| Crystal | Symmetry | System | Theory | Remark | Principal ⁹¹Zr hyperfine value (smallest in size) [MHz] | Principal ⁹¹Zr hyperfine value (middle in size) [MHz] | Principal ⁹¹Zr hyperfine value (largest in size) [MHz] |
|---|---|---|---|---|---|---|---|
| HfZrO4 | Pc | Al on Zr's site next to F on O's site, polar orthorhombic phase, Hf and Zr in alternate (001) planes, charge -1, spin 1/2, on the O site with 1 Hf and 2 Zr at a mean 2.11 Å, about C1 symmetry, nucleus: Zr with 6 O at 2.08 to 2.44 Å and 1 F at 2.47 Å, with the most spin | HSE06 | hardly checked against measurements for such a metal; much of the isotropic part may be the PAW potential's error; the isotropic part is numerically unsure by about 3 MHz; the orbital term is left out, and may be large; the isotropic part lacks core polarization | 34.6 | 68.3 | 80.6 |
| monoclinic ZrO2 | P2_1/c, #14 | fluorine substitutional on oxygen adjacent to a fluorine substitutional on oxygen, charge +1, spin 1/2, on the O site with 3 Zr at a mean 2.09 Å and the O site with 3 Zr at a mean 2.09 Å, about C1 symmetry, nucleus: Zr with 5 O at 2.11 to 2.20 Å and 2 F at 2.21 Å, with the most spin | HSE06 | hardly checked against measurements for such a metal; much of the isotropic part may be the PAW potential's error; the isotropic part is numerically unsure by about 3 MHz; the orbital term is left out, and may be large; the isotropic part lacks core polarization | 57.8 | 91.5 | 111 |